Computed values

At the DFT-r2SCAN level, Cu5Te2S2 in C2/m shows a N(E_F) including spin-orbit coupling of 0.40 per eV per atom. According to DFT-r2SCAN, Hf₂VNi₉ in #123 has a N(E_F) including spin-orbit coupling of 0.32 per eV per atom and a binding energy per atom relative to free atoms (SOC included) of 5.17 eV/atom. At the DFT-r2SCAN level, HfMnAs in #11 shows a N(E_F) including spin-orbit coupling of 0.46 per eV per atom. At the DFT-r2SCAN level, Ra₂AmIrO₆ in #225 shows a N(E_F) including spin-orbit coupling of 0.24 per eV per atom. At the DFT-r2SCAN level, ordered Hf₂.₅Zr₂.₅Ga₃ in #38 shows a N(E_F) including spin-orbit coupling of 0.72 per eV per atom. According to DFT-r2SCAN, Ba₃EuIr₂O₉ in #15 has a N(E_F) including spin-orbit coupling of 0.38 per eV per atom. According to DFT-r2SCAN, Li₂Nb₂OsIrGa₂ in #115 has a N(E_F) including spin-orbit coupling of 0.54 per eV per atom. According to DFT-r2SCAN, Sr₂Cu₂Sn in #15 has a N(E_F) including spin-orbit coupling of 0.18 per eV per atom.